Be2Gd2Ir5Sn (#127) by PBEsol, at 300 K with vibrations => volume at 300 K with vibrations by PBEsol 15.53 Å³ per atom
Y3Pb (Pm-3m), (100) surface by r²SCAN => surface energy 0.9 J/m2
full-Heusler CaLi2Sn by HSE06 => calculated band gap 0.1 eV
Al2O3 (#12) by r2SCAN+U => formation energy -3.3 eV/atom; vs experimental value: Al2O3 (phase not stated): formation enthalpy = -1676 kJ/mol, or -3.474 eV/atom (298.15 K)